Calculated properties

At the DFT (r2SCAN) level, Rh<sub>3</sub>Sn (I4/mmm) shows an absorption cross section per unit volume of a small sphere in water from 400 to 700 nm of 11 μm²/μm³ and an absorption cross section per unit volume of a small sphere in water from 700 to 1350 nm of 3.1 μm²/μm³.
According to DFT (r2SCAN), Mn<sub>3</sub>VZr<sub>2</sub> (P6<sub>3</sub>/mmc) has an absorption cross section per unit volume of a small sphere in water from 400 to 700 nm of 13 μm²/μm³ and an absorption cross section per unit volume of a small sphere in water from 700 to 1350 nm of 4.7 μm²/μm³.
According to DFT (r2SCAN), Nb2Ru5Ge (Pbam) has an absorption cross section per unit volume of a small sphere in water from 400 to 700 nm of 5.9 μm²/μm³ and an absorption cross section per unit volume of a small sphere in water from 700 to 1350 nm of 3.2 μm²/μm³.
According to DFT (r2SCAN), Mo<sub>3</sub>Nb<sub>2</sub>Ta<sub>2</sub> (R-3m) has an absorption cross section per unit volume of a small sphere in water from 400 to 700 nm of 11 μm²/μm³ and an absorption cross section per unit volume of a small sphere in water from 700 to 1350 nm of 4.0 μm²/μm³.
At the r2SCAN+rVV10 level, Bi<sub>4</sub>In (C2/m) shows an absorption cross section per unit volume of a small sphere in water from 400 to 700 nm of 11 μm²/μm³ and an absorption cross section per unit volume of a small sphere in water from 700 to 1350 nm of 1.9 μm²/μm³.
At the DFT (r2SCAN) level, Au<sub>5</sub>Y (Cm) shows an absorption cross section per unit volume of a small sphere in water from 400 to 700 nm of 18 μm²/μm³ and an absorption cross section per unit volume of a small sphere in water from 700 to 1350 nm of 6.4 μm²/μm³.
At the DFT (r2SCAN) level, Sr3ZnIn (Cmcm) shows an absorption cross section per unit volume of a small sphere in water from 400 to 700 nm of 40 μm²/μm³ and an absorption cross section per unit volume of a small sphere in water from 700 to 1350 nm of 6.6 μm²/μm³.
According to DFT (r2SCAN), SbSiV<sub>6</sub> (Pm-3) has an absorption cross section per unit volume of a small sphere in water from 400 to 700 nm of 11 μm²/μm³ and an absorption cross section per unit volume of a small sphere in water from 700 to 1350 nm of 3.6 μm²/μm³.
According to DFT (r2SCAN), Cr<sub>2</sub>PtRh (I-4m2) has an absorption cross section per unit volume of a small sphere in water from 400 to 700 nm of 12 μm²/μm³ and an absorption cross section per unit volume of a small sphere in water from 700 to 1350 nm of 3.5 μm²/μm³.
At the DFT (r2SCAN) level, HfN<sub>4</sub>NbY<sub>2</sub> (P2/m) shows an absorption cross section per unit volume of a small sphere in water from 400 to 700 nm of 42 μm²/μm³ and an absorption cross section per unit volume of a small sphere in water from 700 to 1350 nm of 5.1 μm²/μm³.
According to DFT (r2SCAN), Ag<sub>3</sub>Ga<sub>2</sub>Zn<sub>6</sub> (C2/m) has an absorption cross section per unit volume of a small sphere in water from 400 to 700 nm of 6.7 μm²/μm³ and an absorption cross section per unit volume of a small sphere in water from 700 to 1350 nm of 1.8 μm²/μm³.
According to DFT (r2SCAN), TiNbMnFe (P4mm) has an absorption cross section per unit volume of a small sphere in water from 400 to 700 nm of 7.6 μm²/μm³ and an absorption cross section per unit volume of a small sphere in water from 700 to 1350 nm of 3.2 μm²/μm³.
At the DFT (r2SCAN) level, MgRhGe (P4/nmm) shows an absorption cross section per unit volume of a small sphere in water from 400 to 700 nm of 20 μm²/μm³ and an absorption cross section per unit volume of a small sphere in water from 700 to 1350 nm of 7.2 μm²/μm³.
At the DFT (r2SCAN) level, La<sub>3</sub>Ni<sub>2</sub>Rh<sub>2</sub>Si<sub>4</sub> (Immm) shows an absorption cross section per unit volume of a small sphere in water from 400 to 700 nm of 19 μm²/μm³ and an absorption cross section per unit volume of a small sphere in water from 700 to 1350 nm of 6.6 μm²/μm³.
At the DFT (r2SCAN) level, Mo<sub>2</sub>Ti (Fmmm) shows an absorption cross section per unit volume of a small sphere in water from 400 to 700 nm of 11 μm²/μm³ and an absorption cross section per unit volume of a small sphere in water from 700 to 1350 nm of 3.9 μm²/μm³.
At the DFT (r2SCAN) level, AlCu<sub>2</sub>Y (R-3m) shows an absorption cross section per unit volume of a small sphere in water from 400 to 700 nm of 28 μm²/μm³ and an absorption cross section per unit volume of a small sphere in water from 700 to 1350 nm of 5.3 μm²/μm³.
At the DFT (r2SCAN) level, Ag<sub>6</sub>NO<sub>11</sub>Tl (Fmm2) shows an absorption cross section per unit volume of a small sphere in water from 400 to 700 nm of 17 μm²/μm³ and an absorption cross section per unit volume of a small sphere in water from 700 to 1350 nm of 12 μm²/μm³.
According to DFT (r2SCAN), BIr<sub>2</sub>RuSc (P4/mmm) has an absorption cross section per unit volume of a small sphere in water from 400 to 700 nm of 6.6 μm²/μm³ and an absorption cross section per unit volume of a small sphere in water from 700 to 1350 nm of 5.2 μm²/μm³.
At the DFT (r2SCAN) level, La<sub>3</sub>Mg<sub>3</sub>Ru<sub>2</sub> (C2/m) shows an absorption cross section per unit volume of a small sphere in water from 400 to 700 nm of 18 μm²/μm³ and an absorption cross section per unit volume of a small sphere in water from 700 to 1350 nm of 6.1 μm²/μm³.
According to DFT (r2SCAN), AsNiPd (P-62m) has an absorption cross section per unit volume of a small sphere in water from 400 to 700 nm of 17 μm²/μm³ and an absorption cross section per unit volume of a small sphere in water from 700 to 1350 nm of 6.1 μm²/μm³.
According to DFT (r2SCAN), AgLaZn<sub>11</sub> (C2/m) has an absorption cross section per unit volume of a small sphere in water from 400 to 700 nm of 11 μm²/μm³ and an absorption cross section per unit volume of a small sphere in water from 700 to 1350 nm of 3.3 μm²/μm³.
At the DFT (r2SCAN) level, GeMo (P2<sub>1</sub>3) shows an absorption cross section per unit volume of a small sphere in water from 400 to 700 nm of 9.0 μm²/μm³ and an absorption cross section per unit volume of a small sphere in water from 700 to 1350 nm of 7.3 μm²/μm³.
According to DFT (r2SCAN), Ca<sub>2</sub>NiPtSn<sub>4</sub> (Amm2) has an absorption cross section per unit volume of a small sphere in water from 400 to 700 nm of 15 μm²/μm³ and an absorption cross section per unit volume of a small sphere in water from 700 to 1350 nm of 6.7 μm²/μm³.
At the DFT (r2SCAN) level, Ba2SrIn3 (Cmmm) shows an absorption cross section per unit volume of a small sphere in water from 400 to 700 nm of 30 μm²/μm³ and an absorption cross section per unit volume of a small sphere in water from 700 to 1350 nm of 7.3 μm²/μm³.
At the r2SCAN+rVV10 level, Bi<sub>2</sub>Cd (I4<sub>1</sub>22) shows an absorption cross section per unit volume of a small sphere in water from 400 to 700 nm of 10 μm²/μm³ and an absorption cross section per unit volume of a small sphere in water from 700 to 1350 nm of 2.0 μm²/μm³.
At the DFT (r2SCAN) level, Ni<sub>2</sub>P<sub>2</sub>Sm (I4/mmm) shows an absorption cross section per unit volume of a small sphere in water from 400 to 700 nm of 17 μm²/μm³ and an absorption cross section per unit volume of a small sphere in water from 700 to 1350 nm of 6.1 μm²/μm³.
At the DFT (r2SCAN) level, IrPd<sub>2</sub>Y<sub>5</sub> (Pbam) shows an absorption cross section per unit volume of a small sphere in water from 400 to 700 nm of 21 μm²/μm³ and an absorption cross section per unit volume of a small sphere in water from 700 to 1350 nm of 5.9 μm²/μm³.
According to DFT (r2SCAN), CaInIrZn (Cmc2<sub>1</sub>) has an absorption cross section per unit volume of a small sphere in water from 400 to 700 nm of 20 μm²/μm³ and an absorption cross section per unit volume of a small sphere in water from 700 to 1350 nm of 5.5 μm²/μm³.
At the DFT (r2SCAN) level, Ga<sub>2</sub>Ta<sub>8</sub>V (C2/m) shows an absorption cross section per unit volume of a small sphere in water from 400 to 700 nm of 12 μm²/μm³ and an absorption cross section per unit volume of a small sphere in water from 700 to 1350 nm of 4.1 μm²/μm³.
At the DFT (r2SCAN) level, Sr2Zn4Sn3Ge (P-4m2) shows an absorption cross section per unit volume of a small sphere in water from 400 to 700 nm of 11 μm²/μm³ and an absorption cross section per unit volume of a small sphere in water from 700 to 1350 nm of 6.3 μm²/μm³.
At the DFT (r2SCAN) level, Ti3Cu4In (P4/mmm) shows an absorption cross section per unit volume of a small sphere in water from 400 to 700 nm of 18 μm²/μm³ and an absorption cross section per unit volume of a small sphere in water from 700 to 1350 nm of 6.2 μm²/μm³.
According to DFT (r2SCAN), As<sub>2</sub>PZn<sub>4</sub> (Fd-3m) has an absorption cross section per unit volume of a small sphere in water from 400 to 700 nm of 9.3 μm²/μm³ and an absorption cross section per unit volume of a small sphere in water from 700 to 1350 nm of 9.1 μm²/μm³.